We ran PBEsol ΔSCF on r2SCAN+rVV10 geometries on an Al atom (in C2H5Al; bonded to C, and to 3 O of the surface) of reacted AlEt3 (split into C2H5Al (on O) and 2 × C2H5 (on Al)) on clean (0001) face of Al2O3 in the alpha phase (adsorbed at an areal density of 0.73/nm²) (remark: its lab check passed, but had no case like this; other products may be lower) and found that its EB(Al 2p3/2) − EB(substrate Al 2p3/2) is 0.13 eV.